[r²SCAN+rVV10] cation-deficient wurtzite GaN with 4.17% of cation sites vacant to compensate Si on 12.5% of cation sites, stress-free, one quasi-random Ga40Si6N48 cell (remark: not checked against measurements): clamped static relative permittivity perpendicular to the c axis = 9.54, ε∥(0) for E ∥ c at fixed strain = 10.53
[HSE06-D3(BJ)//r²SCAN+rVV10] amorphous HfO2 with 6.7 OH per nm², reaction O-H* + Hf(NMe2)4 → O-Hf(NMe2)3* + HNMe2 (Hf(NMe2)4 = tetrakis(dimethylamido)hafnium) at a full inhibitor layer of hexanethiol (bound by HexSH + OH* → C6H13S* + H2O; 4.2 per nm²), less one molecule per cell,, 1.19 nm² cell (remark: not checked against measurements; one patch of a glass that a learned potential made): ΔE, separated reactants → adsorbed products = 0.27 eV
[PBEsol with a finer k-mesh on r²SCAN+rVV10 geometries] TiN/Al0.67Sc0.33N/TiN stack in short circuit ((0001)-oriented wurtzite film, Ti-terminated (111) electrodes), 8 cation planes thick, ordered alloy with zigzag chains of the rarer cation, rock-salt TiN strained to fit the film, abrupt single-domain model, with 2/3 N added for each outermost cation at its top interface, at the top electrode (remark: the same calculation in r2SCAN+rVV10 missed its lab check; the electrode is strained by up to 5.6%; an electrode reconstructed; includes any change in the interface's bonding): ΔΦB for electrons (P away from electrode − P toward electrode) = 0.15 eV
[CCSD(T)//ωB97X-D3(BJ)] metathesis reaction Rh(CH2CHCH2)(CO)2 + SiH2Cl2 → RhCl(CO)2 + SiH2ClCH2CHCH2 in the gas phase (remark: not checked against measurements): reaction enthalpy ΔHr (298 K) = 123.1 kJ mol⁻¹
[r²SCAN+rVV10] MoO2Cl2 adsorbed on the hydroxylated bixbyite Y2O3 (111) surface (3.1 bridging OH nm⁻²), coverage 0.52 per nm², intact (remark: at best metastable, as a reacted form is lower in r2SCAN+rVV10): net Bader charge of the adsorbate = -0.48 e, shift in the local vacuum level above the surface upon adsorption = 1.04 eV
[PBEsol ΔSCF on r²SCAN+rVV10 geometries] gaseous trimethylaluminium (AlMe3), Al atom (bonded to 3 C), isolated molecule (remark: its lab check passed, but lacked some of these elements; its calibration, in a metal, may not carry over): Al 2p3/2 XPS binding energy on the vacuum scale with single-line experimental calibration = 79.32 eV
[r²SCAN-D4//ωB97X-D3(BJ)] reaction intermediate of GaF3 + Al(CH3)2Cl → GaClF2 + Al(CH3)2F (ligand exchange, gas phase), singlet, with both the old and the new bonds (remark: not checked against measurements): enthalpy relative to the separated reactants at 298 K = -193.9 kJ mol⁻¹
[HSE06-D3(BJ)//r²SCAN+rVV10] a-SiO2 substrate with 4.1 Si-CH3 sites per square nanometre, reaction MoCl5 → MoCl4(CH3)* + Cl* (in which the surface's Si-C bond parts, with what it took from the surface in brackets), 1.45 nm² cell (remark: r2SCAN+rVV10 missed its lab check on barriers; may include the release of crowding strain; one patch of a glass that a learned potential made; the slab may have a lower form): activation barrier from the adsorbed state = 2.17 eV, transition-state level, with the zero of energy at the separated reactants = 1.42 eV
[ωB97M-V/SMD//B3LYP-D4] the third transition state in the aqueous cleavage of the Sn-O bond of Sn(CH3)(OH)2-OSn(OH)2CH3 (a cluster model of a tin-oxo resist) by H2O2 (keeping its O-O bond), 3 further explicit waters, etchant at 1 mol/L, a path on which the metal first binds the new group; at this point: Sn-O breaks: Wiberg bond index of the Sn–O bond to the leaving group = 0.04, IAO charge on the central Sn atom = 1.87 e, partial charge on the leaving oxygen from intrinsic atomic orbital analysis = -0.93 e
[PBEsol on r²SCAN geometries] InAs in No. 216, (111) nanotwin three interplanar spacings thick, both faces together (remark: not checked against measurements): planar fault energy = 31.1 mJ/m²
[HSE06 (relaxed in HSE06)] a-InGaZnO (In:Ga:Zn = 4:2:3) with one O atom replaced by N, at an O site originally bonded to Ga at 1.83 Å, Zn at 2.03 Å, In at 2.18 Å, Fermi level at the conduction band minimum, against ½N2 and ½O2 (remark: a learned potential made the glass; not checked against measurements, and a related check on crystals missed; one site in one model): formation energy at charge 0 = 4.39 eV, formation energy at charge -1 = 3.99 eV
[PBE0-D3(BJ)] gas-phase reaction SiF2(CH3)2 → SiF2CH2 + CH4 (remark: not checked against measurements): heat of reaction, ΔH, at 298 K = 289.3 kJ mol⁻¹, ΔrS at 298 K, 1 bar = 139 J/(mol K)
[r²SCAN+rVV10] polar orthorhombic (Pca21) ZrO2 with Ca on 3.12% of the cation sites and compensating vacancies on 1.56% of the O sites, (001) film at +1% biaxial strain, one quasi-random Zr31CaO63 cell, uniform polarization reversal through the tetragonal structure (remark: not checked against measurements): transition-state energy for polarization switching, relative to the initial polar state = 31.2 meV per formula unit, relative energy of the reversed state (initial state = 0, dopants not redistributed) = 12.3 meV per formula unit, half the switched polarization along c = 45.3 μC/cm²
[scalar-relativistic LDA] isolated system of one neutral barium atom and one neutral lanthanum atom, lowest electronic state found, relative to the separate atoms (remark: not checked against measurements): E_int at R = 0.8 Å = 783.2 eV, E_int at R = 0.9 Å = 500.2 eV, E_int at R = 1 Å = 331.9 eV, E_int at R = 1.1 Å = 228.7 eV, E_int at R = 1.2 Å = 161.4 eV, E_int at R = 1.3 Å = 114.8 eV
[rev-vdW-DF2] surface reaction HI_ads + Cl_ads → HCl_ads + I_ads on Co(0001) (remark: this method missed its lab check): barrier height from the separately adsorbed reactants = 0.04 eV
[scalar-relativistic LDA] isolated system of one neutral copper atom and one neutral antimony atom, lowest electronic state found, head-on collision, by centre-of-mass energy (remark: not checked against measurements): distance of closest approach at 1000 eV = 0.627 angstrom, distance of closest approach at 3000 eV = 0.4528 angstrom
[PBEsol ΔSCF on r²SCAN+rVV10 geometries] Ru(0001)-(2×2) with 0.25 ML of O in hcp sites, Si atom (in H4NSi3; bonded to 2 H and N, and to Ru of the surface) of reacted trisilylamine (split into H4NSi3 (on O and Ru) and 5 × H (on Ru)), coverage 0.99 per nm² (remark: its lab check passed, but had no case like this; other products may be lower): EB(Si 2p3/2) (EF = 0, calibrated to one experimental line) = 99.70 eV
[r²SCAN-D4//ωB97X-D3(BJ)] GaF(OH)⁺ formation from gas-phase GaF2(OH) (e⁻ + GaF2(OH) → GaF(OH)⁺ + F + 2e⁻) (remark: not checked against measurements): thermodynamic threshold energy at 0 K = 13.74 eV
[ωB97M(2)//PBE0-D3(BJ)] the gas-phase reaction Al(C2H5)2(MeCp) → Al(C2H5)2 + MeCp (remark: not checked against measurements): heat of reaction, ΔH, at 298 K = 338.9 kJ mol⁻¹
[optB88-vdW//rev-vdW-DF2] the reaction Cu(P(CH3)3)Cp(g) + 3 AlH3(N(CH3)3)(g) → CuAl2(s) + AlCp(g) + 3 N(CH3)3(g) + P(CH3)3(g) + 9/2 H2(g) (remark: this method missed its lab check, putting depositions too far uphill): electronic contribution to the reaction energy = 0.40 eV, ΔrG at 200 °C, pi = 1 bar for every gas = -3.00 eV, ΔrG at 300 °C, pi = 1 bar for every gas = -3.66 eV, ΔrG at 400 °C, pi = 1 bar for every gas = -4.31 eV
[a mean-field microkinetic model on RPBE//rev-vdW-DF2 (worse than guessing on published processes)] thermal ABC-type ALD of Mo3Si (A = MoOCl4, B = SiCl4, C = H2) on Si-terminated Mo3Si(110), doses: 10 Pa for 2 s then 100 Pa for 10 s then 100 Pa for 10 s, with 5 s purges (remark: this model missed its lab check; saturation is unsure, as dense layers rebuild the surface; etching; that may be false, as this functional puts deposition too far uphill): net per-cycle Mo growth at 200 °C = -2.3 atoms/nm², net per-cycle Si growth at 200 °C = -0.76 atoms/nm²
[r²SCAN+rVV10] unsupported w-ZnO(10-10) film (P6_3mc, 2 cation layers), bare (remark: not checked against measurements; the film left that phase as it relaxed, and what it became depends on the search): average bond length of 3-fold coordinated surface O = 1.87 angstrom, average Bader charge on surface O atoms bonded to 3 cations = -1.22 e, average bond length of 4-fold coordinated surface O = 1.96 angstrom, average Bader charge on surface O atoms bonded to 4 cations = -1.26 e
[ωB97X-D3(BJ)] gaseous Te(NH2)2⁻, doublet, anion of: diamidotellurium: Te–N distance (center to ligand) = 2.231 angstrom, N–Te–N valence angle = 151 deg
[LAK ΔSCF on r²SCAN geometries] amorphous 5:1:6 indium-gallium-zinc oxide, In atom (neighbours O at 2.14, 2.18, 2.20, 2.22 and 2.47 Å; H at 1.86 Å; nearest metal Zn at 2.96 Å; 1.86 Å from the defect) at interstitial H (charge -1; as H on metal; nearest metals In at 1.9 Å, Zn at 1.9 Å, Zn at 2.4 Å, In at 2.5 Å and Ga at 3.2 Å) (remark: not checked against measurements; a learned potential made the glass; usually not the lowest form at this charge; without the cell's charged background, about 0.2 eV higher per unit of positive charge): indium 3d core-level binding energy minus its mean value in the film without defects = -0.11 eV